Simulation summary

r2SCAN with semicore states run on amorphous In-Ga-Zn oxide (In:Ga:Zn = 10:1:1), In atom (bonded to 6 O at 2.11 to 2.26 Å), defect-free, quenched sample 5 (remark: such values missed their lab check, which had only other elements; a learned potential made the glass) finished: ¹¹⁵In NQCC (C_Q) = -168 MHz
HSE06 on r2SCAN geometries run on amorphous In-Ga oxide (In:Ga = 2:1), In atom (bonded to 5 O; to 6 O without the defect; 3.89 Å from the defect) at an O vacancy holding two H (charge +2; as one H on metal and a hydroxyl; the missing O was bonded to 2 In and 2 Ga; nearest metals Ga at 1.8 Å, Ga at 1.9 Å, In at 2.7 Å, In at 3.2 Å and Ga at 3.5 Å) (remark: such values missed their lab check, which had only other elements; a learned potential made the glass; includes a lasting rearrangement of the glass) finished: ¹¹⁵In NQCC (C_Q) = 158 MHz
r2SCAN meta-GGA run on amorphous In-Ga-Zn-O (In:Ga:Zn = 3:2:1), In atom (bonded to 6 O; 2.50 Å from the defect) at interstitial H (charge +1; as a hydroxyl; nearest metals Zn at 2.4 Å, In at 2.5 Å, Zn at 2.5 Å, Ga at 2.6 Å and Zn at 2.7 Å) (remark: such values missed their lab check, which had only other elements; a learned potential made the glass) finished: ¹¹⁵In NQCC (C_Q) = -78 MHz, quadrupolar asymmetry parameter ηQ = 0.53
HSE06 on r2SCAN geometries run on amorphous In-Zn oxide (In:Zn = 5:1), In atom (bonded to 4 O; to 5 O without the defect; 2.77 Å from the defect) at an O vacancy (charge +2; the missing O was bonded to 3 In; nearest metals In at 2.3 Å, In at 2.5 Å, In at 2.8 Å, In at 3.2 Å and In at 3.2 Å) (remark: such values missed their lab check, which had only other elements; a learned potential made the glass) finished: ¹¹⁵In NQCC (C_Q) = 328 MHz
r2SCAN with semicore states run on amorphous In-Zn oxide (In:Zn = 1:3), In atom (bonded to 6 O at 2.09 to 2.27 Å), defect-free, quenched sample 5 (remark: such values missed their lab check, which had only other elements; a learned potential made the glass; the sign means little, as η is near 1) finished: ¹¹⁵In NQCC (C_Q) = 176 MHz
HSE06 on r2SCAN geometries run on amorphous In-Ga-Zn-O (In:Ga:Zn = 2:1:2), In atom (bonded to 4 O; 3.92 Å from the defect) at interstitial H (charge +1; as a hydroxyl; nearest metals Zn at 2.5 Å, In at 2.6 Å, In at 2.7 Å, Zn at 2.9 Å and In at 3.1 Å) (remark: such values missed their lab check, which had only other elements; a learned potential made the glass) finished: ¹¹⁵In NQCC (C_Q) = -173 MHz
HSE06 on r2SCAN geometries run on amorphous In-Ga-Zn-O (In:Ga:Zn = 2:1:3), In atom (bonded to 5 O; 3.75 Å from the defect) at an O vacancy with one H 3.6 Å away (charge -1; as H on metal; the missing O was bonded to 1 In, 2 Ga and 1 Zn; the metals nearest to the vacant site are Ga at 1.3 Å, In at 1.7 Å, Zn at 2.7 Å, Ga at 3.1 Å and Zn at 3.3 Å) (remark: such values missed their lab check, which had only other elements; a learned potential made the glass; metals trap two of the electrons, and in HSE06 such forms are almost never as stable as charge +1) finished: ¹¹⁵In NQCC (C_Q) = -177 MHz
HSE06 on r2SCAN geometries run on a-InZnO (In:Zn = 1:2), In atom (bonded to 6 O; 3.47 Å from the defect) at an O vacancy (charge +2; the missing O was bonded to 3 In and 1 Zn; nearest metals In at 2.2 Å, Zn at 2.2 Å, In at 2.5 Å, In at 2.5 Å and Zn at 3.2 Å) (remark: such values missed their lab check, which had only other elements; a learned potential made the glass; includes a lasting rearrangement of the glass) finished: ¹¹⁵In NQCC (C_Q) = -153 MHz
LAK on r2SCAN geometries run on low-density a-InGaZnO4 model with ρ = 4.75 g·cm⁻³, In atom (with a share of the trapped electrons; neighbours O at 2.07, 2.30 and 2.31 Å; nearest metal In at 2.80 Å; 1.41 Å from the defect) at an O vacancy with one H 3.0 Å away (charge -1; as H on metal; the missing O was bonded to 2 In and 1 Zn; the metals nearest to the vacant site are In at 1.4 Å, In at 2.4 Å, Zn at 2.6 Å, Ga at 3.1 Å and In at 3.7 Å) (remark: such values missed their lab check, which had only other elements; a learned potential made the glass; metals trap two of the electrons, and in HSE06 such forms are almost never as stable as charge +1) finished: ¹¹⁵In NQCC (C_Q) = -408 MHz, quadrupolar asymmetry parameter ηQ = 0.17
r2SCAN meta-GGA run on a-InZnO (In:Zn = 2:1), In atom (bonded to 5 O; 2.55 Å from the defect) at interstitial H (charge -1; as a hydroxyl; nearest metals In at 2.4 Å, In at 2.5 Å, Zn at 2.6 Å, In at 2.7 Å and In at 2.8 Å) (remark: such values missed their lab check, which had only other elements; a learned potential made the glass; it may ionize in a larger cell; metals trap two of the electrons, and in HSE06 such forms are almost never as stable as charge +1; includes a lasting rearrangement of the glass) finished: ¹¹⁵In NQCC (C_Q) = 98 MHz, quadrupolar asymmetry parameter ηQ = 0.86
r2SCAN meta-GGA run on amorphous In-Ga-Zn-O (In:Ga:Zn = 3:1:1), In atom (bonded to 5 O; 3.49 Å from the defect) at an O vacancy with one H 3.9 Å away (charge -1; as H on metal; the missing O was bonded to 2 In and 1 Zn; the metals nearest to the vacant site are Ga at 1.1 Å, Zn at 1.8 Å, Zn at 2.0 Å, In at 3.3 Å and Zn at 3.4 Å) (remark: such values missed their lab check, which had only other elements; a learned potential made the glass; it may ionize in a larger cell; metals trap two of the electrons, and in HSE06 such forms are almost never as stable as charge +1) finished: ¹¹⁵In NQCC (C_Q) = 142 MHz, quadrupolar asymmetry parameter ηQ = 0.36
HSE06 on r2SCAN geometries run on amorphous In-Ga-Zn-O (In:Ga:Zn = 1:1:4), In atom (with a share of the trapped electrons; neighbours O at 2.07, 2.18, 2.41, 2.46 and 2.55 Å; nearest metal In at 2.94 Å; 3.82 Å from the defect) at interstitial H (charge -1; as a hydroxyl; nearest metals Zn at 2.5 Å, Zn at 2.5 Å, Zn at 2.5 Å, Zn at 2.8 Å and Ga at 3.2 Å) (remark: such values missed their lab check, which had only other elements; a learned potential made the glass; it may ionize in a larger cell; metals trap two of the electrons, and in HSE06 such forms are almost never as stable as charge +1) finished: ¹¹⁵In NQCC (C_Q) = -385 MHz, quadrupolar asymmetry parameter ηQ = 0.53
r2SCAN meta-GGA run on a-InGaO (In:Ga = 1:1), In atom (bonded to 6 O; 3.52 Å from the defect) at an O vacancy with one H 2.5 Å away (charge -1; as H on metal; the missing O was bonded to 3 In; the metals nearest to the vacant site are In at 1.6 Å, In at 1.9 Å, In at 2.2 Å, Ga at 3.2 Å and In at 3.5 Å) (remark: such values missed their lab check, which had only other elements; a learned potential made the glass; metals trap two of the electrons, and in HSE06 such forms are almost never as stable as charge +1) finished: ¹¹⁵In NQCC (C_Q) = -372 MHz, quadrupolar asymmetry parameter ηQ = 0.07
HSE06 on r2SCAN geometries run on a-InGaO (In:Ga = 3:1), In atom (with a share of the trapped electrons; neighbours O at 2.11, 2.17 and 2.19 Å; nearest metal In at 2.80 Å; 3.25 Å from the defect) at interstitial H (charge -1; as a hydroxyl; nearest metals In at 2.6 Å, In at 2.6 Å, In at 3.0 Å, In at 3.0 Å and Ga at 3.2 Å) (remark: such values missed their lab check, which had only other elements; a learned potential made the glass; it may ionize in a larger cell; metals trap two of the electrons, and in HSE06 such forms are almost never as stable as charge +1; includes a lasting rearrangement of the glass) finished: ¹¹⁵In NQCC (C_Q) = -346 MHz, quadrupolar asymmetry parameter ηQ = 0.23
r2SCAN meta-GGA run on amorphous In-Ga-Zn-O (In:Ga:Zn = 2:3:1), In atom (bonded to 6 O; 3.64 Å from the defect) at an O vacancy with one H 3.9 Å away (charge -1; as H on metal; the missing O was bonded to 1 In, 2 Ga and 1 Zn; the metals nearest to the vacant site are Zn at 1.5 Å, Ga at 1.8 Å, Ga at 2.1 Å, Zn at 2.6 Å and In at 3.6 Å) (remark: such values missed their lab check, which had only other elements; a learned potential made the glass; metals trap two of the electrons, and in HSE06 such forms are almost never as stable as charge +1) finished: ¹¹⁵In NQCC (C_Q) = -164 MHz, quadrupolar asymmetry parameter ηQ = 0.73
r2SCAN meta-GGA run on a-InGaO (In:Ga = 1:2), In atom (bonded to 5 O; to 6 O without the defect; 3.64 Å from the defect) at an O vacancy (charge 0; the missing O was bonded to 1 In and 2 Ga; nearest metals Ga at 1.7 Å, In at 1.8 Å, Ga at 2.4 Å, Ga at 3.4 Å and Ga at 3.4 Å) (remark: such values missed their lab check, which had only other elements; a learned potential made the glass; it may ionize in a larger cell) finished: ¹¹⁵In NQCC (C_Q) = 231 MHz, quadrupolar asymmetry parameter ηQ = 0.77
HSE06 on r2SCAN geometries run on amorphous In-Ga-Zn-O (In:Ga:Zn = 1:3:6), In atom (bonded to 5 O and 1 H; to 6 O without the defect; 2.10 Å from the defect) at an O vacancy holding two H (charge 0; as two H on metals; the missing O was bonded to 3 In and 1 Zn; nearest metals Zn at 2.3 Å, In at 2.3 Å, In at 2.4 Å, In at 2.5 Å and In at 3.0 Å) (remark: such values missed their lab check, which had only other elements; a learned potential made the glass) finished: ¹¹⁵In NQCC (C_Q) = -146 MHz
LAK on r2SCAN geometries run on amorphous In-Ga-Zn oxide (In:Ga:Zn = 4:1:1), In atom (bonded to 5 O; to 6 O without the defect; 2.46 Å from the defect) at an O vacancy (charge 0; the missing O was bonded to 2 In and 1 Ga; nearest metals Ga at 1.6 Å, In at 1.8 Å, In at 2.5 Å, In at 3.3 Å and In at 3.5 Å) (remark: such values missed their lab check, which had only other elements; a learned potential made the glass) finished: ¹¹⁵In NQCC (C_Q) = 312 MHz
r2SCAN meta-GGA run on amorphous In-Ga-Zn-O (In:Ga:Zn = 1:4:1), In atom (with a share of the trapped electrons; neighbours O at 2.03, 2.14 and 2.19 Å; nearest metal Ga at 2.53 Å; 3.4 Å from the defect) at interstitial H (charge -1; as a hydroxyl; nearest metals Ga at 2.5 Å, Ga at 2.7 Å, In at 2.7 Å, In at 2.7 Å and Zn at 2.8 Å) (remark: such values missed their lab check, which had only other elements; a learned potential made the glass; metals trap two of the electrons, and in HSE06 such forms are almost never as stable as charge +1; includes a lasting rearrangement of the glass) finished: ¹¹⁵In NQCC (C_Q) = -414 MHz, quadrupolar asymmetry parameter ηQ = 0.71
LAK on r2SCAN geometries run on a-In2O3, In atom (with a share of the trapped electrons; neighbours O at 2.16, 2.18, 2.19, 2.25 and 2.53 Å; nearest metal In at 2.85 Å; 3.92 Å from the defect) at interstitial H (charge -1; as a hydroxyl; nearest metals In at 2.6 Å, In at 2.7 Å, In at 2.8 Å, In at 3.5 Å and In at 3.6 Å) (remark: such values missed their lab check, which had only other elements; a learned potential made the glass; the structure isn't a minimum in HSE06; it may ionize in a larger cell; metals trap two of the electrons, and in HSE06 such forms are almost never as stable as charge +1; includes a lasting rearrangement of the glass) finished: ¹¹⁵In NQCC (C_Q) = -160 MHz, quadrupolar asymmetry parameter ηQ = 0.77
HSE06 on r2SCAN geometries run on amorphous In-Ga oxide (In:Ga = 1:5), In atom (bonded to 5 O; 3.82 Å from the defect) at interstitial H (charge -1; as H on metal; nearest metals In at 1.8 Å, In at 2.0 Å, Ga at 2.8 Å, Ga at 2.8 Å and In at 3.2 Å) (remark: such values missed their lab check, which had only other elements; a learned potential made the glass; usually not the lowest form at this charge; includes a lasting rearrangement of the glass) finished: ¹¹⁵In NQCC (C_Q) = 85 MHz